According to r2SCAN, an O atom (bonded to 4 Zn; 3.52 Å from the defect) at an O vacancy holding two H (charge 0; as two H on metals; the missing O was bonded to 1 In and 3 Zn; nearest metals Zn at 1.9 Å, In at 2.0 Å, Zn at 2.1 Å, Zn at 2.9 Å and Zn at 3.1 Å) in low-density amorphous InGaZnO$_4$ (4.75 g/cm³) (remark: not checked against measurements; a learned potential made the glass; with the core hole its sign may differ) has an O 1s binding energy shift in the initial-state approximation, relative to the O mean in the pristine film of 0.11 eV and a ΔE$_B$(O 1s, initial state) with respect to the same site in the defect-free cell of 0.09 eV.